Calculated properties

| crystal | symmetry | functional | remark | energy of mixing from PbO and PbS in the Pbcm structure [meV/atom] |
|---|---|---|---|---|
| Pb2SO | Pmc21 | rVV10 | doubtful: the cell and its end members may not have kept one structure | 147.3 |